Computed values

| formula | symmetry | case | theory | remark | effective mass of electrons [m0] |
|---|---|---|---|---|---|
| Sn5S2SeTe2 | I4mm | on the lattice of Pb5S2SeTe2 | optB88-vdW | - | 0.62 |
| ordered Ga0.5Al0.5P | #156 | P = 2 GPa | MS2 | - | 0.29 |
| Cd5S2SeTe2 | #160 | - | r²SCAN+D3(BJ) | - | 0.10 |
| W2MoO9 | Cmmm | +1.6% biaxial strain in the (100) plane | DFT (PBE) | doubtful: the gap is so narrow that the bands may be inverted | 0.23 |
| tetragonal ClOY | #129 | - | DFT (PBE) | - | 0.58 |
| AgCs2K3O2Te | #115 | - | DFT (PBEsol) | - | 0.47 |
| SiS2-type BeCl2 | - | (100) biaxial strain, ε = -2% | GLLB-SC | - | 0.65 |
| GeSi2N4 | P21/m | +2% uniaxial strain along [010], other dimensions held | DFT (PBEsol) | - | 0.41 |
| Ag3CuI4 | #215 | - | DFT (PBE) | - | 0.17 |
| As2Br2HgIn2 | #5 | +1.12% shear deformation between [001] and [010] | DFT (PBE) | - | 0.29 |
| Ge2SSe3Sn2 | #6 | - | rVV10 | - | 0.33 |
| PbZnS2 | P-4m2 | - | DFT (r2SCAN) | - | 0.36 |
| YScTa2O8 | P2 | - | DFT (PBE) | - | 2.50 |
| BaPbHfZrO6 | Pmmm | +1% uniaxial strain along [010] | DFT (PBEsol) | doubtful | 0.69 |
| cubic SrSnO3 | Pm-3m | at 5 GPa | DFT (PBEsol) | - | 0.22 |
| Zr2As3PS12 | Pm | +0.75% shear strain between [001] and [010] | DFT-LDA | - | 0.75 |
| Pb2ZrTiO6 | Pmm2 | -2.25% biaxial strain in the (100) plane | DFT-LDA | - | 0.29 |
| NbSe4Tl3 | #217 | in the Tl3VSe4 lattice | revPBE | - | 1.19 |
| CdMgO3Zn | #156 | uniaxial [1-100] strain of -1.5% | WC | - | 0.19 |
| Al2GaP3 | #119 | (100) biaxial strain, ε = -2% | DFT-LDA | - | 0.33 |
| F4Zr | #13 | - | r²SCAN+D3(BJ) | doubtful | 3.38 |
| h-BN | P63/mmc | +3% biaxial strain in the (0001) plane | vdW-DF | - | 0.54 |
| Pb3O4 | P42/mbc | - | DFT (PBEsol) | - | 0.36 |
| ordered Ge0.5Si0.5O2 | #82 | in the SnSiO4 lattice | DFT (PBE) | - | 0.57 |